DFT results

Task: estimate the ωB97M-V//ωB97X-D3(BJ) result for the gas-phase reaction HCl + Si(OCH3)(OSiH3)3 → CH3OH + SiCl(OSiH3)3 (second reactant: a molecular model of a methoxy group; surface modeled: silica) (remark: not checked against measurements).
Answer: ΔG_r at 1 bar and 100 °C 13.8 kJ/mol, ΔG_r at 1 bar and 200 °C 12.2 kJ/mol, ΔG_r at 1 bar and 300 °C 10.6 kJ/mol and ΔG_r at 1 bar and 400 °C 9.0 kJ/mol